| crystal | case | method | remark | first VDE of the corresponding monoanion [eV] |
|---|---|---|---|---|
| gaseous PdMe2 | name: dimethylpalladium | ωB97M-V//ωB97X-D3(BJ) | not checked against measurements; spin-contaminated | 2.47 |
| gaseous HfBr(NMe2) | name: bromo(dimethylamido)hafnium | r2SCAN-D4//ωB97X-D3(BJ) | not checked against measurements | 0.87 |